Computed values

compound  space group  system  functional  remark  result
Y3Zn2Ga(110) surface  P4/mmm  d_slab = 5.0 Å  r2SCAN  -  density of states within about 0.2 eV of the Fermi level 1.233 states/eV per atom
ScIr2Ga4(0001) surface  R-3m  d_slab = 20.7 Å  LDA  -  density of states within about 0.2 eV of the Fermi level 0.507 states/eV per atom
NbNi2Al  P4/mmm  -  MVS  -  density of states within about 0.2 eV of the Fermi level 0.682 states/eV per atom; mean Fermi velocity 4.286 10⁵ m/s
MgSn2(110) surface  C2/m  d_slab = 6.1 Å  LDA  -  density of states within about 0.2 eV of the Fermi level 0.325 states/eV per atom
Mg2La3Ag(110) surface  P4/mmm  d_slab = 11.0 Å  SG4  -  density of states within about 0.2 eV of the Fermi level 1.139 states/eV per atom
MgSc4PdCu2  R-3m  -  optPBE-vdW  -  density of states within about 0.2 eV of the Fermi level 0.810 states/eV per atom
MgSc4C2S  P-6m2  -  r2SCAN+D3(BJ)  -  density of states within about 0.2 eV of the Fermi level 0.461 states/eV per atom
LaVNiP2(100) surface  I-4m2  d_slab = 7.6 Å  PBEsol  -  density of states within about 0.2 eV of the Fermi level 0.612 states/eV per atom; spin polarisation near the Fermi level 11.17 %; largest spin moment on one atom 1.697 μB
Sn3Ge5C2  Imm2  (100) surface, 7.7 Å film  rev-vdW-DF2  -  density of states within about 0.2 eV of the Fermi level 0.296 states/eV per atom
MgRh2  -  (10-10)-oriented film, roughly 13 Å in thickness, outermost Mg sites occupied by In  HSE12s  -  density of states within about 0.2 eV of the Fermi level 0.409 states/eV per atom
ZrTi2Nb6(010) surface  C2/m  d_slab = 4.6 Å  r2SCAN  doubtful  density of states within about 0.2 eV of the Fermi level 1.302 states/eV per atom
RbSmSe2  R-3m  -  HSE12  -  density of states within about 0.2 eV of the Fermi level 0.536 states/eV per atom; spin polarisation near the Fermi level 99.93 %; largest spin moment on one atom 5.378 μB
Ta3Cr  P4/mmm  (110) surface, 6.7 Å film  HISS+SOC  -  density of states within about 0.2 eV of the Fermi level 0.818 states/eV per atom
Pt4SSe4Te3  Pm  sheet, 2 layers  rVV10  -  density of states within about 0.2 eV of the Fermi level 0.301 states/eV per atom
LaZnSi  I-4m2  -  PBEsol  -  density of states within about 0.2 eV of the Fermi level 0.584 states/eV per atom; shear modulus (Hill average) 59.04 GPa; Young's modulus (Hill average) 143.1 GPa; elastic constant C11 144.2 GPa; elastic constant C12 53.33 GPa; elastic constant C13 42.51 GPa
CaCo4Sn6  -  (001) film, about 9 Å thick (on the ordered crystal's own axes)  r2SCAN  -  density of states within about 0.2 eV of the Fermi level 0.414 states/eV per atom
Nb2MnPd(110) surface  P4/mmm  d_slab = 8.1 Å  PBEsol  -  density of states within about 0.2 eV of the Fermi level 0.858 states/eV per atom
Sr4ZnIn  -  (110)-oriented film, roughly 8 Å in thickness, outermost In sites occupied by Al  HSE12+SOC  -  density of states within about 0.2 eV of the Fermi level 0.680 states/eV per atom
SnTe3  P4/nmm  -  OFR2  -  density of states within about 0.2 eV of the Fermi level 0.442 states/eV per atom
LiCu2Si(110) surface  Fm-3m  d_slab = 8.0 Å  optB88-vdW  -  density of states within about 0.2 eV of the Fermi level 0.315 states/eV per atom
Mg2Ag3In(11-20) surface  P-3m1  d_slab = 9.4 Å  LDA  doubtful  density of states within about 0.2 eV of the Fermi level 0.403 states/eV per atom
Cu3Si  -  (0001) film, about 8 Å thick, with Ag for the outermost Cu  BLYP  doubtful  density of states within about 0.2 eV of the Fermi level 0.383 states/eV per atom
TaSnSSe3  Pm  -  HSE06+D3(BJ)  -  density of states within about 0.2 eV of the Fermi level 0.329 states/eV per atom
MoMn2Ga(110) surface  Fm-3m  d_slab = 6.2 Å  BEEF-vdW  doubtful  density of states within about 0.2 eV of the Fermi level 1.056 states/eV per atom; spin polarisation near the Fermi level -17.74 %; largest spin moment on one atom 3.384 μB
Sc2Hf3N4  P-3m1  (10-11) surface, 8.1 Å film  HSE06  -  density of states within about 0.2 eV of the Fermi level 0.323 states/eV per atom
Pt5NiGeSi2  I-4m2  -  PBEsol  -  density of states within about 0.2 eV of the Fermi level 0.308 states/eV per atom; shear modulus (Hill average) 65.23 GPa; Young's modulus (Hill average) 177.2 GPa; elastic constant C11 293.6 GPa; elastic constant C12 202.1 GPa; elastic constant C13 168.5 GPa
Ta2Nb5(0001) surface  R-3m  d_slab = 19.9 Å  vdW-DF3-opt2  -  density of states within about 0.2 eV of the Fermi level 1.313 states/eV per atom
Hf2Ti2N3(001) surface  C2/m  d_slab = 5.1 Å  HSE06  -  density of states within about 0.2 eV of the Fermi level 0.519 states/eV per atom
MnNiSn(110) surface  F-43m  d_slab = 4.1 Å  r2SCAN+rVV10  -  density of states within about 0.2 eV of the Fermi level 0.705 states/eV per atom; largest spin moment on one atom 4.081 μB
Ni3AgSn2Bi(010) surface  Cm  d_slab = 6.3 Å  r2SCAN  -  density of states within about 0.2 eV of the Fermi level 0.653 states/eV per atom
Ta5Mn4Rh(101) surface  P4/mmm  d_slab = 11.8 Å  r2SCAN  doubtful: two programs disagree under PBEsol  density of states within about 0.2 eV of the Fermi level 0.575 states/eV per atom; largest spin moment on one atom 4.080 μB
Hf2VTe6  C2/m  -  PBEsol  -  density of states within about 0.2 eV of the Fermi level 0.603 states/eV per atom; spin polarisation near the Fermi level 65.08 %; largest spin moment on one atom 1.520 μB